{"compound": "ZrO2 (polar orthorhombic Pca2₁) doped with Zn on 3.12% of the cation sublattice and charge-balanced by vacancies on 1.56% of O sites", "system": "(111) film at 0% biaxial strain, one quasi-random Zr31ZnO63 cell, uniform polarization reversal with oxygen crossing the cation planes, through Pbcm", "method": "r2SCAN+rVV10", "average relative displacement of anions and cations on polarization reversal [angstrom]": 0.711, "average dynamical charge per anion along the switching path [e]": -2.00}
{"compound": "o-ZrO2 (Pca2_1) anion-doped with Se on 3.12% of the anion sublattice", "system": "stress-free, Zr32O62Se2 cell, uniform polarization reversal with oxygen crossing the cation planes, through Pbcm", "method": "r2SCAN+rVV10", "average relative displacement of anions and cations on polarization reversal [angstrom]": 0.585, "average dynamical charge per anion along the switching path [e]": -2.05}
{"compound": "wurtzite GaN alloyed with Ca and Ti at 16.7% and 16.7% of the cation sites, respectively", "system": "(0001) film at 0% biaxial strain, one quasi-random Ga32Ca8Ti8N48 cell, uniform polarization reversal through the layered hexagonal structure", "method": "r2SCAN+rVV10", "average relative displacement of anions and cations on polarization reversal [angstrom]": 1.223, "average dynamical charge per anion along the switching path [e]": -3.04}
{"compound": "wurtzite GaN alloyed with Li and Ti at 4.17% and 8.33% of the cation sites, respectively", "system": "stress-free, one quasi-random Ga42Ti4Li2N48 cell, uniform polarization reversal through the layered hexagonal structure", "method": "r2SCAN+rVV10", "average relative displacement of anions and cations on polarization reversal [angstrom]": 1.266, "average dynamical charge per anion along the switching path [e]": -2.96}
{"compound": "cation-codoped polar orthorhombic HfO2 containing Al (6.25% of cation sites) and Ta (6.25% of cation sites)", "system": "(001) film at -2% biaxial strain, one quasi-random Hf28Al2Ta2O64 cell, uniform polarization reversal with oxygen crossing the cation planes, through Pbcm", "method": "r2SCAN+rVV10", "average relative displacement of anions and cations on polarization reversal [angstrom]": 0.717, "average dynamical charge per anion along the switching path [e]": -1.97}
{"compound": "AlN (wurtzite), Hf content 6.25% of cation sites, compensating cation vacancies 2.08% of cation sites", "system": "(0001) film at -3% biaxial strain, one quasi-random Al44Hf3N48 cell, uniform polarization reversal through the layered hexagonal structure", "method": "r2SCAN+rVV10", "average relative displacement of anions and cations on polarization reversal [angstrom]": 1.262, "average dynamical charge per anion along the switching path [e]": -2.89}
{"compound": "wurtzite AlN alloyed with Mg and Zr at 16.7% and 16.7% of the cation sites, respectively", "system": "(0001) film at 0% biaxial strain, one quasi-random Al32Mg8Zr8N48 cell, uniform polarization reversal through the layered hexagonal structure", "method": "r2SCAN+rVV10", "average relative displacement of anions and cations on polarization reversal [angstrom]": 1.100, "average dynamical charge per anion along the switching path [e]": -2.99}
{"compound": "cation-codoped polar orthorhombic HfO2 containing Mg (6.25% of cation sites) and Mo (6.25% of cation sites)", "system": "stress-free, one quasi-random Hf28Mg2Mo2O64 cell, uniform polarization reversal with oxygen crossing the cation planes, through Pbcm", "method": "r2SCAN+rVV10", "average relative displacement of anions and cations on polarization reversal [angstrom]": 0.704, "average dynamical charge per anion along the switching path [e]": -2.01}
{"compound": "orthorhombic Pca2_1 HfO2 with Y and Gd on 6.25% and 6.25% of the cation sites and compensating V_O on 3.12% of the O sites", "system": "stress-free, one quasi-random Hf28Y2Gd2O62 cell, uniform polarization reversal with oxygen crossing the cation planes, through Pbcm", "method": "r2SCAN+rVV10", "average relative displacement of anions and cations on polarization reversal [angstrom]": 0.753, "average dynamical charge per anion along the switching path [e]": -2.02}
{"compound": "polar orthorhombic (Pca21) HfO2 with Ti on 12.5% of the cation sites", "system": "(111) film at 0% biaxial strain, one quasi-random Hf28Ti4O64 cell, uniform polarization reversal with the polar and spacer layers swapping roles", "method": "r2SCAN+rVV10", "average relative displacement of anions and cations on polarization reversal [angstrom]": 0.561, "average dynamical charge per anion along the switching path [e]": -1.95}
{"compound": "cation-codoped polar orthorhombic ZrO2 containing Sr (6.25% of cation sites) and W (6.25% of cation sites)", "system": "stress-free, one quasi-random Zr28Sr2W2O64 cell, uniform polarization reversal with the polar and spacer layers swapping roles", "method": "r2SCAN+rVV10", "average relative displacement of anions and cations on polarization reversal [angstrom]": 0.563, "average dynamical charge per anion along the switching path [e]": -1.98}
{"compound": "Hf0.5Zr0.5O2 (polar orthorhombic Pca2₁) doped with Ba on 6.25% of the cation sublattice and charge-balanced by vacancies on 3.12% of O sites", "system": "(111) film at -2% biaxial strain, one quasi-random Hf15Zr15Ba2O62 cell, uniform polarization reversal with oxygen crossing the cation planes, through Pbcm", "method": "r2SCAN+rVV10", "average relative displacement of anions and cations on polarization reversal [angstrom]": 0.602, "average dynamical charge per anion along the switching path [e]": -2.05}
{"compound": "Hf0.75Zr0.25O2 (polar orthorhombic Pca2₁) doped with Mg on 3.12% of the cation sublattice and charge-balanced by vacancies on 1.56% of O sites", "system": "stress-free, one quasi-random Hf23Zr8MgO63 cell, uniform polarization reversal through the tetragonal structure", "method": "r2SCAN+rVV10", "average relative displacement of anions and cations on polarization reversal [angstrom]": 0.542, "average dynamical charge per anion along the switching path [e]": -1.95}
{"compound": "wurtzite AlN alloyed with Ca and Zr at 16.7% and 16.7% of the cation sites, respectively", "system": "(0001) film at +2% biaxial strain, one quasi-random Al32Ca8Zr8N48 cell, uniform polarization reversal through the layered hexagonal structure", "method": "r2SCAN+rVV10", "average relative displacement of anions and cations on polarization reversal [angstrom]": 0.994, "average dynamical charge per anion along the switching path [e]": -3.10}